Simulation summary

Calculations on B5N4Sb in Imm2 (constrained to the B5N4As lattice) with vdW-DF3-opt1 yield an electronic DOS in a window of about ±0.2 eV centered on the Fermi energy of 0.107 states/eV per atom.

Calculations on Cu4In3Sn3 in P3m1 with BEEF-vdW (remark: doubtful) yield an electronic DOS in a window of about ±0.2 eV centered on the Fermi energy of 0.316 states/eV per atom.

Calculations on V2MoSi2 in P4/mbm with BEEF-vdW yield an electronic DOS in a window of about ±0.2 eV centered on the Fermi energy of 0.890 states/eV per atom.

Calculations on LaZrN2 in R-3m with AM05 yield an electronic DOS in a window of about ±0.2 eV centered on the Fermi energy of 0.272 states/eV per atom and a mean Fermi velocity ⟨vF⟩ of 7.319 10⁵ m/s.

With HSE06, we obtain for SrAuAs in P-6m2 (biaxial ε∥ = +2.4%, (0001) plane) an electronic DOS in a window of about ±0.2 eV centered on the Fermi energy of 0.082 states/eV per atom, a strain energy of 15.76 meV atom⁻¹ and an avg. in-plane stress (+ = tension) of 4.082 GPa.

With rev-vdW-DF2, we obtain for Sb3Se4 in R-3m (under uniaxial strain of -3.6% in the [11-20] direction, other dimensions fixed) an electronic DOS in a window of about ±0.2 eV centered on the Fermi energy of 0.473 states/eV per atom, a strain energy of 6.780 meV atom⁻¹ and a longitudinal stress in uniaxial tension (+) or compression (−) of -2.161 GPa.

With r2SCAN, we obtain for Nb2Co4Si3 in P-3m1 (constrained to the Nb2Co4Al3 lattice) an electronic DOS in a window of about ±0.2 eV centered on the Fermi energy of 0.411 states/eV per atom, an electron spin polarization in an energy window around EF of -8.29 % and a highest spin moment of any atom of 1.401 μB.

Calculations on Zr6IrSb2 in P-62m ((0001) biaxial strain, ε∥ = +2.4%, ε⊥ = 0) with MS-PBEl yield an electronic DOS in a window of about ±0.2 eV centered on the Fermi energy of 0.696 states/eV per atom.

With r2SCAN, we obtain for In7Te in Fm-3m (under uniaxial strain of +1.5% in the [110] direction, other dimensions fixed) (remark: doubtful: the k-mesh, or the interpolation on it, may be too coarse) an electronic DOS in a window of about ±0.2 eV centered on the Fermi energy of 0.353 states/eV per atom, a strain energy of 0.986 meV atom⁻¹ and a longitudinal stress in uniaxial tension (+) or compression (−) of 0.783 GPa.

With WC, we obtain for Hf2AuAl in I4/mmm an electronic DOS in a window of about ±0.2 eV centered on the Fermi energy of 0.884 states/eV per atom and a mean Fermi velocity ⟨vF⟩ of 4.210 10⁵ m/s.

With optPBE-vdW, we obtain for Nb3GaN in Cmcm (biaxial ε∥ = -0.8%, (001) plane) an electronic DOS in a window of about ±0.2 eV centered on the Fermi energy of 0.498 states/eV per atom.

With PBEsol, we obtain for CaNi2Sb2 in P4/nmm an electronic DOS in a window of about ±0.2 eV centered on the Fermi energy of 0.540 states/eV per atom and an energy relative to the I4/mmm phase of -34.07 meV atom⁻¹.

With WC, we obtain for PbTe2 in I4/mcm an electronic DOS in a window of about ±0.2 eV centered on the Fermi energy of 0.181 states/eV per atom.

Calculations on Ge5C3 in P-4m2 with HSE06 yield an electronic DOS in a window of about ±0.2 eV centered on the Fermi energy of 0.087 states/eV per atom.

With r2SCAN, we obtain for Cu4In3 in I4/mmm (remark: doubtful) an electronic DOS in a window of about ±0.2 eV centered on the Fermi energy of 0.320 states/eV per atom.

With r2SCAN+D4, we obtain for SbGaSe2Te in R3m (under 8 GPa) an electronic DOS in a window of about ±0.2 eV centered on the Fermi energy of 0.240 states/eV per atom.

Calculations on Ag2B in P63/mmc with r2SCAN+SOC yield an electronic DOS in a window of about ±0.2 eV centered on the Fermi energy of 0.349 states/eV per atom.

With BEEF-vdW, we obtain for Ga2SeTe2 in R3m an electronic DOS in a window of about ±0.2 eV centered on the Fermi energy of 0.389 states/eV per atom.

Calculations on Hf2ScN in P63/mmc with LDA (VWN) yield an electronic DOS in a window of about ±0.2 eV centered on the Fermi energy of 1.056 states/eV per atom.

Calculations on W5Mo in C2/m with r2SCAN yield an electronic DOS in a window of about ±0.2 eV centered on the Fermi energy of 0.432 states/eV per atom.

Calculations on MgCrMn2B4 in Pmmm with OFR2 yield an electronic DOS in a window of about ±0.2 eV centered on the Fermi energy of 0.391 states/eV per atom.

Calculations on MoNbCSi in R3m (under 3 GPa) with r2SCAN yield an electronic DOS in a window of about ±0.2 eV centered on the Fermi energy of 0.816 states/eV per atom and a mean Fermi velocity ⟨vF⟩ of 3.702 10⁵ m/s.

Calculations on Pd5Ag2Te in I4mm (+2.4% uniaxial strain along [001], other dimensions held) with HSE06 yield an electronic DOS in a window of about ±0.2 eV centered on the Fermi energy of 0.269 states/eV per atom, a strain energy of 5.118 meV atom⁻¹ and a longitudinal stress in uniaxial tension (+) or compression (−) of 3.812 GPa.

Calculations on VW3 in Immm (biaxial ε∥ = -1.6%, (010) plane) with r2SCAN yield an electronic DOS in a window of about ±0.2 eV centered on the Fermi energy of 0.382 states/eV per atom, a mean Fermi velocity ⟨vF⟩ of 7.200 10⁵ m/s, a strain energy of 12.34 meV atom⁻¹ and an avg. in-plane stress (+ = tension) of -8.127 GPa.

Calculations on In3Ag2Co2Sb3 in P3m1 (under 2 GPa) with HSE12s yield an electronic DOS in a window of about ±0.2 eV centered on the Fermi energy of 0.348 states/eV per atom.

Calculations on FeMn2Ni in P2/m (constrained to the FePd2Ni lattice) with r2SCAN yield an electronic DOS in a window of about ±0.2 eV centered on the Fermi energy of 0.794 states/eV per atom, a mean Fermi velocity ⟨vF⟩ of 3.103 10⁵ m/s, an electron spin polarization in an energy window around EF of -59.78 % and a highest spin moment of any atom of 3.650 μB.

Calculations on Ti2Ge3 in C2/m with PBEsol yield an electronic DOS in a window of about ±0.2 eV centered on the Fermi energy of 0.437 states/eV per atom.

With OFR2, we obtain for Ta6Mo in I4/mmm (under 6 GPa) an electronic DOS in a window of about ±0.2 eV centered on the Fermi energy of 1.140 states/eV per atom.

With PBEsol, we obtain for VRe in P21/m an electronic DOS in a window of about ±0.2 eV centered on the Fermi energy of 0.589 states/eV per atom and a mean Fermi velocity ⟨vF⟩ of 5.333 10⁵ m/s.

Calculations on Hf3B2N in P-3m1 with rev-vdW-DF2 yield an electronic DOS in a window of about ±0.2 eV centered on the Fermi energy of 0.272 states/eV per atom.

With optB88-vdW, we obtain for Ti3Ni2Ga3 in P-62m (constrained to the Ti3Ru2Ga3 lattice) an electronic DOS in a window of about ±0.2 eV centered on the Fermi energy of 0.938 states/eV per atom.

Calculations on Hg4ZnSe5 in R-3m with LDA yield an electronic DOS in a window of about ±0.2 eV centered on the Fermi energy of 0.422 states/eV per atom.